{"formula": "magnesium rhodium zinc germanide (MgRh4Zn2Ge)", "sg": "P4/mmm", "xc": "BEEF-vdW", "density of states within about 0.4 eV of the Fermi level [states/eV per atom]": 0.334}